Computed values

* orthorhombic IrSi (iridium monosilicide) in Pnma, orthorhombic, vacancy-assisted Rh migration, at an Ir lattice site with a paired Ir vacancy, cell axes ordered b < a < c, rich limits bounded by the pure elements or by spontaneously forming vacancies, no competing compounds included: r2SCAN (remark: this method missed its lab check; an upper bound; diffusion in real samples may be far faster) activation energy for diffusion including vacancy formation in the iridium-rich limit 4.71 eV, activation energy for diffusion including vacancy formation in the silicon-rich limit 3.25 eV